Relaxed structures from a DFT study of these cases:
- the etch step (*Si)(*SiH)2SiH + Cl2(g) → (*Si)(*SiH)SiHCl + *SiHCl (Cl2 breaking the Si-Si chain bond) on Si(110), with one H on each top Si atom
- the etch step Cl2(g) → Cl (held as an anion, near the surface but with no covalent bond to it) + Cl (on the site's neighbour Si), with the surface's Si-Si parted, and Si-H formed (the first reaction of Cl2 near the Si-Si chain bond of (*Si)(*SiH)2SiH) on Si(110), with one H on each top Si atom

They can include metastable forms, forms that only their symmetry keeps from distorting, and reference structures, such as a clean host or a free molecule. Many lattices were held, and may come from another functional. Learned potentials proposed many of the starting structures, and made any amorphous part.

A slab (2 Cl, 24 H and 60 Si atoms), relaxed in r2SCAN+rVV10 with the first 24 atoms held:
86
Lattice="11.531 0 0 0 10.8715 0 0 0 22.5" pbc="T T F"
H 0 0.874 6
H 3.844 0.874 6
H 7.687 0.874 6
H 1.922 3.203 6
H 5.766 3.203 6
H 9.609 3.203 6
H 0 6.309 6
H 3.844 6.309 6
H 7.687 6.309 6
H 1.922 8.639 6
H 5.766 8.639 6
H 9.609 8.639 6
Si 0 0 7.214
Si 3.844 0 7.214
Si 7.687 0 7.214
Si 1.922 4.077 7.214
Si 5.766 4.077 7.214
Si 9.609 4.077 7.214
Si 0 5.436 7.214
Si 3.844 5.436 7.214
Si 7.687 5.436 7.214
Si 1.922 9.513 7.214
Si 5.766 9.513 7.214
Si 9.609 9.513 7.214
Si 0.007 1.369 9.119
Si 3.846 1.358 9.124
Si 7.684 1.362 9.126
Si 1.929 2.72 9.12
Si 5.766 2.722 9.136
Si 9.606 2.717 9.129
Si 3.847 6.797 9.129
Si 7.686 6.791 9.138
Si 11.524 6.793 9.12
Si 1.915 8.144 9.118
Si 5.769 8.151 9.126
Si 9.607 8.156 9.125
Si 0.012 0.02 11.035
Si 7.684 0.006 11.044
Si 1.926 4.086 11.03
Si 11.525 5.428 11.031
Si 1.911 9.493 11.034
Si 5.77 9.508 11.043
Si 9.623 9.547 11.018
Si 3.83 10.838 11.017
Si 5.762 4.081 11.066
Si 9.604 4.074 11.05
Si 3.846 5.44 11.05
Si 7.689 5.433 11.069
Si 3.815 1.314 12.923
Si 0.003 1.396 12.945
Si 1.936 2.728 12.937
Si 5.742 2.67 12.949
Si 11.513 6.787 12.937
Si 1.917 8.118 12.945
Si 9.634 8.2 12.925
Si 7.678 1.348 12.978
Si 9.58 2.725 12.976
Si 3.871 6.79 12.976
Si 7.706 6.843 12.952
Si 5.772 8.168 12.977
Si 0.027 0.029 14.836
Si 1.915 4.113 14.828
Si 11.53 5.405 14.828
Si 1.895 9.486 14.835
Si 9.646 9.569 14.836
Si 3.806 10.818 14.837
Si 9.618 4.047 14.916
Si 3.828 5.467 14.915
Si 5.755 9.543 14.876
Si 7.7 10.846 14.876
Si 5.171 3.551 15.052
Si 8.27 5.96 15.056
H 4.112 2.607 15.47
H 9.325 6.907 15.482
H 3.743 0.728 16.104
H 7.759 0.792 16.114
H 0.05 0.88 16.064
H 9.667 3.207 16.144
H 1.878 3.259 16.054
H 0.036 6.259 16.054
H 3.779 6.308 16.143
H 1.868 8.635 16.063
H 5.699 8.723 16.113
H 9.708 8.788 16.104
Cl 6.544 3.172 16.557
Cl 6.894 6.33 16.56

A slab (2 Cl, 24 H and 60 Si atoms), relaxed in r2SCAN+rVV10 with the first 24 atoms held:
86
Lattice="11.531 0 0 0 10.8715 0 0 0 27.5" pbc="T T F"
H 0 0.874 6
H 3.844 0.874 6
H 7.687 0.874 6
H 1.922 3.203 6
H 5.766 3.203 6
H 9.609 3.203 6
H 0 6.309 6
H 3.844 6.309 6
H 7.687 6.309 6
H 1.922 8.639 6
H 5.766 8.639 6
H 9.609 8.639 6
Si 0 0 7.214
Si 3.844 0 7.214
Si 7.687 0 7.214
Si 1.922 4.077 7.214
Si 5.766 4.077 7.214
Si 9.609 4.077 7.214
Si 0 5.436 7.214
Si 3.844 5.436 7.214
Si 7.687 5.436 7.214
Si 1.922 9.513 7.214
Si 5.766 9.513 7.214
Si 9.609 9.513 7.214
Si 0.001 1.359 9.126
Si 3.843 1.359 9.126
Si 7.687 1.36 9.126
Si 1.922 2.717 9.127
Si 5.765 2.717 9.125
Si 9.61 2.716 9.125
Si 0.001 6.795 9.126
Si 3.843 6.795 9.127
Si 7.687 6.799 9.122
Si 1.922 8.154 9.127
Si 5.763 8.154 9.126
Si 9.611 8.153 9.126
Si 0.002 0 11.044
Si 3.843 0.001 11.045
Si 7.687 0.001 11.044
Si 1.923 4.076 11.045
Si 5.763 4.077 11.043
Si 9.612 4.077 11.042
Si 0.002 5.435 11.044
Si 3.843 5.436 11.044
Si 7.688 5.431 11.032
Si 1.922 9.512 11.044
Si 5.765 9.515 11.042
Si 9.61 9.515 11.041
Si 7.688 6.806 12.936
Si 0.001 1.359 12.962
Si 3.844 1.358 12.965
Si 7.688 1.361 12.962
Si 1.922 2.718 12.965
Si 5.765 2.718 12.962
Si 9.611 2.718 12.96
Si 0.001 6.794 12.962
Si 3.844 6.794 12.963
Si 1.923 8.154 12.963
Si 5.762 8.157 12.96
Si 9.614 8.156 12.957
Si 7.688 5.416 14.826
Si 1.922 4.086 14.875
Si 5.763 4.084 14.872
Si 9.613 4.084 14.871
Si 0.001 5.43 14.874
Si 3.843 5.429 14.876
Si 1.923 9.521 14.872
Si 5.768 9.52 14.871
Si 9.609 9.521 14.868
Si 0.001 10.861 14.87
Si 3.845 10.861 14.873
Si 7.689 10.863 14.869
H 7.687 6.353 16.01
H -0.001 0.863 16.081
H 3.848 0.863 16.086
H 7.69 0.865 16.08
H 1.921 3.214 16.088
H 5.787 3.215 16.086
H 9.59 3.215 16.084
H 3.848 6.301 16.089
H 11.527 6.3 16.088
H 1.921 8.646 16.084
H 5.773 8.644 16.083
H 9.606 8.645 16.08
Cl 7.705 5.404 18.052
Cl 7.729 4.641 19.924

A slab (2 Cl, 24 H and 60 Si atoms), relaxed in r2SCAN+rVV10 with the first 24 atoms held:
86
Lattice="11.531 0 0 0 10.8715 0 0 0 27.5" pbc="T T F"
H 0 0.874 6
H 3.844 0.874 6
H 7.687 0.874 6
H 1.922 3.203 6
H 5.766 3.203 6
H 9.609 3.203 6
H 0 6.309 6
H 3.844 6.309 6
H 7.687 6.309 6
H 1.922 8.639 6
H 5.766 8.639 6
H 9.609 8.639 6
Si 0 0 7.214
Si 3.844 0 7.214
Si 7.687 0 7.214
Si 1.922 4.077 7.214
Si 5.766 4.077 7.214
Si 9.609 4.077 7.214
Si 0 5.436 7.214
Si 3.844 5.436 7.214
Si 7.687 5.436 7.214
Si 1.922 9.513 7.214
Si 5.766 9.513 7.214
Si 9.609 9.513 7.214
Si 0.006 1.363 9.123
Si 3.839 1.364 9.123
Si 7.688 1.361 9.127
Si 1.922 2.724 9.126
Si 5.765 2.717 9.129
Si 9.611 2.717 9.131
Si 0.001 6.791 9.127
Si 3.842 6.792 9.127
Si 7.687 6.8 9.117
Si 1.921 8.15 9.125
Si 5.761 8.153 9.125
Si 9.613 8.152 9.126
Si 0.016 0.006 11.039
Si 3.828 0.007 11.038
Si 7.688 0.003 11.043
Si 0.003 5.435 11.048
Si 3.841 5.435 11.048
Si 7.687 5.409 11.013
Si 1.922 9.499 11.047
Si 5.755 9.533 11.027
Si 9.621 9.531 11.028
Si 1.922 4.073 11.052
Si 5.754 4.069 11.057
Si 9.62 4.069 11.059
Si 7.686 6.953 12.757
Si 0.01 1.348 12.968
Si 3.836 1.348 12.968
Si 7.688 1.344 12.972
Si 1.923 2.722 12.976
Si 5.765 2.698 12.97
Si 9.611 2.697 12.971
Si 3.848 6.783 12.972
Si 11.527 6.781 12.973
Si 1.921 8.142 12.972
Si 5.725 8.2 12.957
Si 9.649 8.198 12.958
H 7.685 6.154 14.178
Si 1.924 4.099 14.885
Si 3.854 5.434 14.897
Si 11.523 5.433 14.898
Si 1.922 9.507 14.882
Si 5.765 9.523 14.899
Si 9.609 9.523 14.898
Si 0.007 10.855 14.882
Si 3.837 10.855 14.884
Si 7.687 10.861 14.891
Si 5.673 3.951 14.954
Si 9.703 3.951 14.955
Si 7.687 5.052 15.415
H 0.02 0.861 16.088
H 3.821 0.862 16.09
H 7.686 0.88 16.089
H 5.479 3.004 16.091
H 9.894 3.007 16.095
H 1.924 3.224 16.094
H 3.865 6.307 16.106
H 11.512 6.307 16.105
H 1.923 8.629 16.089
H 5.767 8.616 16.082
H 9.61 8.618 16.083
Cl 7.681 6.143 17.13
Cl 7.661 6.514 19.785

A slab (2 Cl, 24 H and 60 Si atoms), relaxed in r2SCAN+rVV10 with the first 24 atoms held:
86
Lattice="11.531 0 0 0 10.8715 0 0 0 27.5" pbc="T T F"
H 0 0.874 6
H 3.844 0.874 6
H 7.687 0.874 6
H 1.922 3.203 6
H 5.766 3.203 6
H 9.609 3.203 6
H 0 6.309 6
H 3.844 6.309 6
H 7.687 6.309 6
H 1.922 8.639 6
H 5.766 8.639 6
H 9.609 8.639 6
Si 0 0 7.214
Si 3.844 0 7.214
Si 7.687 0 7.214
Si 1.922 4.077 7.214
Si 5.766 4.077 7.214
Si 9.609 4.077 7.214
Si 0 5.436 7.214
Si 3.844 5.436 7.214
Si 7.687 5.436 7.214
Si 1.922 9.513 7.214
Si 5.766 9.513 7.214
Si 9.609 9.513 7.214
Si -0.001 1.36 9.125
Si 3.845 1.36 9.125
Si 7.689 1.359 9.126
Si 1.922 2.717 9.125
Si 5.767 2.716 9.124
Si 9.61 2.718 9.126
Si 0 6.795 9.126
Si 3.844 6.798 9.122
Si 7.687 6.796 9.126
Si 1.921 8.154 9.126
Si 5.766 8.154 9.125
Si 9.61 8.153 9.126
Si 0 0.001 11.044
Si 3.845 0.001 11.043
Si 7.689 0 11.044
Si 1.921 4.076 11.043
Si 5.767 4.076 11.042
Si 9.609 4.077 11.044
Si 0 5.435 11.044
Si 3.844 5.431 11.033
Si 7.688 5.435 11.043
Si 1.922 9.515 11.041
Si 5.767 9.514 11.042
Si 9.611 9.512 11.044
Si 3.845 6.802 12.94
Si 0 1.359 12.963
Si 3.846 1.361 12.962
Si 7.688 1.359 12.963
Si 1.923 2.719 12.962
Si 5.767 2.72 12.962
Si 9.61 2.718 12.963
Si 0.002 6.793 12.963
Si 7.688 6.793 12.961
Si 1.921 8.154 12.958
Si 5.769 8.154 12.96
Si 9.611 8.152 12.962
Si 3.845 5.418 14.835
Si 1.92 4.084 14.875
Si 5.771 4.085 14.875
Si 9.611 4.087 14.873
Si 0.002 5.429 14.875
Si 7.69 5.429 14.874
Si 1.925 9.518 14.869
Si 5.765 9.518 14.871
Si 9.61 9.52 14.87
Si 0.002 10.859 14.87
Si 3.844 10.862 14.868
Si 7.687 10.86 14.871
H 3.843 6.355 16.016
H 0.003 0.858 16.084
H 3.843 0.858 16.085
H 7.684 0.859 16.085
H 1.933 3.21 16.085
H 5.759 3.208 16.083
H 9.611 3.214 16.086
H 0.003 6.303 16.087
H 7.688 6.305 16.084
H 1.93 8.645 16.082
H 5.759 8.645 16.085
H 9.61 8.648 16.085
Cl 3.963 5.523 18.108
Cl 4.056 4.903 20.028

A slab (2 Cl, 24 H and 60 Si atoms), relaxed in r2SCAN+rVV10 with the first 24 atoms held:
86
Lattice="11.531 0 0 0 10.8715 0 0 0 27.5" pbc="T T F"
H 0 0.874 6
H 3.844 0.874 6
H 7.687 0.874 6
H 1.922 3.203 6
H 5.766 3.203 6
H 9.609 3.203 6
H 0 6.309 6
H 3.844 6.309 6
H 7.687 6.309 6
H 1.922 8.639 6
H 5.766 8.639 6
H 9.609 8.639 6
Si 0 0 7.214
Si 3.844 0 7.214
Si 7.687 0 7.214
Si 1.922 4.077 7.214
Si 5.766 4.077 7.214
Si 9.609 4.077 7.214
Si 0 5.436 7.214
Si 3.844 5.436 7.214
Si 7.687 5.436 7.214
Si 1.922 9.513 7.214
Si 5.766 9.513 7.214
Si 9.609 9.513 7.214
Si 0 1.36 9.125
Si 3.844 1.36 9.126
Si 7.688 1.359 9.126
Si 1.922 2.717 9.126
Si 5.766 2.717 9.124
Si 9.609 2.717 9.126
Si 0 6.795 9.126
Si 3.844 6.797 9.124
Si 7.687 6.796 9.125
Si 1.922 8.154 9.126
Si 5.766 8.154 9.125
Si 9.61 8.153 9.126
Si 0 0 11.043
Si 3.844 0 11.043
Si 7.687 0 11.044
Si 1.922 4.077 11.043
Si 5.765 4.078 11.039
Si 9.608 4.078 11.043
Si 0 5.435 11.043
Si 3.843 5.435 11.038
Si 7.686 5.436 11.041
Si 1.922 9.514 11.043
Si 5.766 9.513 11.044
Si 9.609 9.513 11.043
Si -0.001 1.362 12.959
Si 3.845 1.36 12.961
Si 7.685 1.361 12.961
Si 1.923 2.718 12.96
Si 5.765 2.723 12.959
Si 9.608 2.719 12.961
Si 0.001 6.794 12.961
Si 3.844 6.791 12.955
Si 7.687 6.795 12.959
Si 1.923 8.151 12.959
Si 5.765 8.152 12.961
Si 9.61 8.151 12.959
Si 1.923 4.086 14.869
Si 5.765 4.087 14.87
Si 9.609 4.087 14.87
Si 0.001 5.426 14.869
Si 3.842 5.429 14.868
Si 7.687 5.428 14.869
Si 1.921 9.522 14.865
Si 5.764 9.519 14.87
Si 9.61 9.521 14.865
Si -0.001 10.863 14.865
Si 3.843 10.862 14.869
Si 7.687 10.86 14.867
H 0 0.861 16.081
H 3.842 0.862 16.084
H 7.691 0.856 16.084
H 1.921 3.211 16.082
H 5.771 3.194 16.068
H 9.606 3.216 16.085
H 0.006 6.296 16.085
H 3.835 6.325 16.063
H 7.691 6.307 16.08
H 5.764 8.647 16.085
H 1.915 8.653 16.081
H 9.611 8.651 16.081
Cl 5.732 5.417 18.42
Cl 4.071 4.331 18.526

A slab (2 Cl, 24 H and 60 Si atoms), relaxed in r2SCAN+rVV10 with the first 24 atoms held:
86
Lattice="11.531 0 0 0 10.8715 0 0 0 22.5" pbc="T T F"
H 0 0.874 6
H 3.844 0.874 6
H 7.687 0.874 6
H 1.922 3.203 6
H 5.766 3.203 6
H 9.609 3.203 6
H 0 6.309 6
H 3.844 6.309 6
H 7.687 6.309 6
H 1.922 8.639 6
H 5.766 8.639 6
H 9.609 8.639 6
Si 0 0 7.214
Si 3.844 0 7.214
Si 7.687 0 7.214
Si 1.922 4.077 7.214
Si 5.766 4.077 7.214
Si 9.609 4.077 7.214
Si 0 5.436 7.214
Si 3.844 5.436 7.214
Si 7.687 5.436 7.214
Si 1.922 9.513 7.214
Si 5.766 9.513 7.214
Si 9.609 9.513 7.214
Si 3.841 1.36 9.127
Si 7.684 1.359 9.123
Si 11.529 1.373 9.117
Si 1.925 2.725 9.133
Si 5.76 2.721 9.127
Si 9.604 2.721 9.12
Si 0.009 6.79 9.124
Si 7.685 6.802 9.12
Si 5.757 8.15 9.126
Si 9.621 8.14 9.113
Si 1.925 8.151 9.128
Si 3.845 6.783 9.152
Si 11.523 0.02 11.029
Si 5.773 4.078 11.049
Si 9.605 4.093 11.026
Si 0.004 5.439 11.047
Si 7.683 5.446 11.035
Si 1.898 9.528 11.031
Si 5.751 9.504 11.045
Si 9.628 9.492 11.023
Si 7.7 10.819 11.002
Si 3.832 10.869 11.041
Si 1.927 4.087 11.055
Si 3.846 5.443 11.109
Si 7.753 1.275 12.91
Si 0.011 1.398 12.936
Si 5.845 2.604 12.882
Si 9.602 2.714 12.916
Si 7.668 6.815 12.946
Si 9.615 8.141 12.947
Si 3.859 1.358 12.957
Si 1.953 2.742 12.977
Si 11.526 6.778 12.979
Si 3.809 6.857 13.015
Si 1.882 8.207 12.967
Si 5.753 8.184 12.995
H 4.554 4.53 14.655
Si 11.502 0.054 14.842
Si 5.908 3.927 14.779
Si 9.525 4.046 14.835
Si 7.66 5.443 14.842
Si 9.639 9.504 14.847
Si 3.842 0.022 14.877
Si 1.83 4.065 14.92
Si 11.425 5.375 14.876
Si 1.892 9.611 14.863
Si 5.775 9.564 14.899
Si 7.732 10.844 14.86
Si 3.189 5.96 15.118
H 2.146 6.939 15.52
H 9.511 3.176 16.048
H 3.794 0.893 16.084
H 7.82 0.86 16.051
H 11.459 0.923 16.056
H 1.885 3.202 16.136
H 11.38 6.228 16.1
H 7.629 6.252 16.094
H 9.678 8.638 16.065
H 5.788 8.699 16.112
H 1.845 8.848 16.14
Cl 5.887 2.869 16.555
Cl 4.431 6.166 16.777
